First-principles data

formula; method; d-band centroid of outermost-layer Ni measured from the Fermi level [eV]
Ni(111) under a biaxial tensile strain of 3%; RPBE; -1.34